Simulation summary

| Crystal | Space group | System | Method | Calculated smallest direct gap [eV] |
|---|---|---|---|---|
| ordered InSe$_{0.25}$S$_{0.75}$ | #164 | - | PBE+D3(BJ) | 0.678 |
| InGa$_2$P$_3$ | #119 | - | HSE06@PBE | 2.023 |
| TlGaSSe | - | sheet | PBE | 0.416 |
| Sc3Al2N5 | C2/m | - | PBEsol | 1.441 |
| KNaH$_2$S$_2$ | #6 | -0.5% (001) biaxial strain | HSE06@PBE | 3.896 |
| ordered Sc$_{0.8}$In$_{0.2}$N | #12 | - | r2SCAN+rVV10 | 1.651 |
| ScAsSe$_2$Te | - | 2D sheet | LDA | 1.265 |
| Ga$_4$Al$_3$As$_7$ | #160 | - | HSEsol | 1.649 |